Computed values

r²SCAN+rVV10 gives SnO2 in the rutile structure (relaxed to zero stress, P42/mnm symmetry) (remark: not checked against measurements) a shortest unit-cell edge of 3.201 angstrom, an intermediate unit-cell length of 4.747 angstrom, a largest lattice constant of 4.747 angstrom, a cell volume per formula unit of 36.07 Å^3 and a max. displacement from ideal site of 0.01 angstrom.

r²SCAN+rVV10 gives brookite TiO2 with 1 Sr substituting for Ti and 1 O vacancy per 8 formula units (most stable arrangement identified, P1 cell fully relaxed at 0 GPa) (remark: not checked against measurements; the brookite cell is partly reconstructed; the brookite cell's phonons weren't tested) a shortest unit-cell edge of 5.281 angstrom, an intermediate unit-cell length of 5.500 angstrom, a largest lattice constant of 9.601 angstrom, a cell volume per formula unit of 34.77 Å^3 and a max. displacement from ideal site of 1.23 angstrom.

r²SCAN+rVV10 predicts that α-PbO2-type TiO2 with 2 Ca for Ti and 2 O vacancies in 8 formula units (most stable arrangement identified, P1 cell fully relaxed at 0 GPa) (remark: not checked against measurements; the α-PbO2-type cell is probably only metastable; the α-PbO2-type cell is partly reconstructed; the α-PbO2-type cell's phonons weren't tested) has a shortest unit-cell edge of 4.847 angstrom, an intermediate unit-cell length of 5.228 angstrom, a largest lattice constant of 5.254 angstrom, a cell volume per formula unit of 32.55 Å^3 and a max. displacement from ideal site of 1.30 angstrom.

r²SCAN+rVV10 predicts that anatase TiO2:Ca,F (1 Ca replacing Ti, 2 F replacing O, 16-formula-unit cell) (space group P-4m2, lowest-energy configuration sampled, fully relaxed at zero pressure) (remark: not checked against measurements) has a shortest unit-cell edge of 3.781 angstrom, an intermediate unit-cell length of 3.781 angstrom, a largest lattice constant of 9.867 angstrom, a cell volume per formula unit of 35.27 Å^3 and a max. displacement from ideal site of 0.67 angstrom.

r²SCAN+rVV10 predicts that α-PbO2-structured TiO2 with 1 Mg replacing Ti and 1 vacant O site for every 12 formula units (most stable arrangement identified, P1 cell fully relaxed at 0 GPa) (remark: not checked against measurements; the α-PbO2-type cell's phonons weren't tested) has a shortest unit-cell edge of 4.528 angstrom, an intermediate unit-cell length of 4.918 angstrom, a largest lattice constant of 5.510 angstrom, a cell volume per formula unit of 30.67 Å^3 and a max. displacement from ideal site of 0.30 angstrom.